Simulation summary

BSi2P (I-42d) was studied in PET-MAD-S 1.6+D3(BJ) (machine-learned potential), where its volume equals 14.9 Å³ per atom.
Within MACE-MPA-0 (machine-learned potential), Nb2BC (Amm2) is found to have a formation energy of -0.38 eV per atom.
Ni2SrSb2 (P-3m1, No. 164) was studied in MS-B86bl, where its formation energy equals -0.38 eV per atom.
SnV2Zr2Ge (Imma, No. 74) was studied in HSE, where its bulk modulus equals 146 GPa.